Simulation summary

r²SCAN+D4 gives CuLi4NBr2 [Immm] (remark: doubtful) an electron effective mass of 0.45 m0. r2SCAN gives the (110) face of NiPdPtMo [P4mm] (thickness t = 5.7 Å) a surface energy per unit area of 2.4 J m⁻². PBEsol gives the (010) face of In2GeTe6 [C2/c] (thickness t = 13.4 Å) an average nearest-neighbour interatomic distance of 2.678 Å, a height difference between the highest and lowest nuclei in the film of 13.23 Å and a shortest nearest-neighbor distance of 2.572 Å. r2SCAN gives CaNiAgGe [P4/nmm] an electronic DOS in a window of about ±0.2 eV centered on the Fermi energy of 0.616 states/eV per atom. LDA gives neutral N at an interstitial site in SnZn8Au6 [R-3] (simulation box of 30 atoms) an electronic DOS in a window of about ±0.4 eV centered on the Fermi energy of 0.262 states/eV per atom. r²SCAN+D3(BJ) gives a sheet of InBr3 [C2/m] (layer count 1) an E_vac − E_CBM of 4.1 eV. HSE12+SOC gives the (100) face of PdCs2S2 [Cmc21] (thickness t = 5.5 Å) (remark: doubtful: the gap is so narrow that the bands may be crossed or inverted) a computed minimum direct band gap of 0.092 eV. HSE06 predicts that a (010) film of Ru2Si (about 8 Å thick, with Pd for the outermost Ru) has a computed band gap E_g of 0.0 eV. vdW-DF-cx predicts that the (110) face of Sn4AuPd2 [C2/m] (thickness t = 11.2 Å) has an electronic DOS in a window of about ±0.2 eV centered on the Fermi energy of 0.420 states/eV per atom. HISS+SOC predicts that the (110) face of PdIrHfSc [F-43m] (thickness t = 11.5 Å) has an electronic DOS in a window of about ±0.2 eV centered on the Fermi energy of 0.450 states/eV per atom. HSE06 gives the (010) face of Al3PtTi2 [Cmmm] (thickness t = 12.0 Å) an electronic DOS in a window of about ±0.2 eV centered on the Fermi energy of 0.444 states/eV per atom. PBEsol gives LaMgNS [Pmc21] a V/N of 19 Å^3/atom. r²SCAN+rVV10 predicts that a Li atom occupying a Na lattice site in Na2CsH3 [Immm] (site fraction 1/18) has a substitution energy of -0.2 eV. r2SCAN predicts that AlCr4W [F-43m] has a lattice parameter along the a axis of 6.720 Å. PET-OMat-S (machine-learned potential) gives a neutral missing Ca atom (next to 9 Ca and 3 La) in LaCa4 [R-3m] (35-site supercell, μ_Ca at the Ca-rich limit) a defect formation energy of 1.1 eV. HSE06 predicts that In3B2P2As3 [Cm] has an electronic DOS in a window of about ±0.4 eV centered on the Fermi energy of 0.019 states/eV per atom. TM predicts that Zn2Pu [Fd-3m] has an electronic DOS in a window of about ±0.4 eV centered on the Fermi energy of 1.670 states/eV per atom, a degree of spin polarisation around E_F of 65.37 % and a largest local magnetic moment (spin contribution) of 5.216 μB. PBEsol+SOC predicts that the (010) surface of PtNi3 [C2/m] (3.9 Å film) has a surface energy per unit area of 2.5 J m⁻². HSE06 predicts that Au5Ba2Sb3 [P-4m2] has a computed band gap E_g of 0.0 eV. HSE06 gives a neutral P-on-N antisite in Ga4NP3 [P3m1] (32-atom cell, from the pure elements) (remark: doubtful: it includes the strain energy of another functional's geometry) a defect formation energy of -1.4 eV. Measurements on bulk PbCl2 (orthorhombic, Pnma) find a band gap of 4.86 eV (5 K, from n=1 and n=2 excitons, assumed hydrogenic, exciton series). HSE06 predicts that the (001) face of cotunnite PbCl2 [Pnma] (thickness t = 19.9 Å) has a computed minimum direct band gap of 3.886 eV. WC gives CaIn2Ge2 [P-3m1] an electronic DOS in a window of about ±0.4 eV centered on the Fermi energy of 0.153 states/eV per atom. HSE06 gives the (100) face of PtRh2Ru [I-4m2] (thickness t = 9.5 Å) (remark: doubtful: it includes the strain energy of another functional's geometry) a surface energy per unit area of 2.8 J m⁻². PBEsol predicts that GaPd14Mn [P4/mmm] has a lattice parameter along the a axis of 5.481 Å and a lattice parameter c of 7.688 Å. HSEsol predicts that a P atom occupying an O lattice site in a sheet of HPbOI (dopant: P, 16.7%) has a computed occupied-unoccupied gap of 0.000 eV. WC predicts that the (11-20) surface of Pb2CdSeTe2 [P3m1] (4.4 Å film) (remark: doubtful: it includes the strain energy of another functional's geometry) has a surface energy per unit area of 0.2 J m⁻². HSE06 predicts that a Mo atom occupying a Ti lattice site in TiNi [Pnma] (site fraction 1/16) (remark: doubtful: it includes the strain energy of another functional's geometry) has a substitution energy of 1.5 eV. PBEsol predicts that the (100) face of Ni2Co4Ru [I4mm] (thickness t = 3.8 Å) has an electronic DOS in a window of about ±0.2 eV centered on the Fermi energy of 1.521 states/eV per atom, a degree of spin polarisation around E_F of -53.05 % and a largest local magnetic moment (spin contribution) of 1.937 μB. r2SCAN gives a neutral Pd-on-Pt antisite (next to 5 Ge, 2 Pd, 2 Pt and 1 Si) in Pt5Pd3Si2Ge6 [Pm] (simulation box of 32 atoms) an average nearest-neighbor outward relaxation at the defect site of -0.005 Å and a maximum host-atom displacement of 0.034 Å. PBEsol predicts that CuBaSF [P4/nmm] has an E_f of -2.1 eV atom⁻¹. As measured, SiC (R3m) has a band gap of 3.0 eV (15R, indirect). HISS gives 15R-SiC a computed maximum gap around the Fermi energy of 3.409 eV and a computed occupied-unoccupied gap of 3.409 eV. HISS gives the (100) face of Ni3Ge [I4/mmm] (thickness t = 3.6 Å) a computed band gap E_g of 0.0 eV.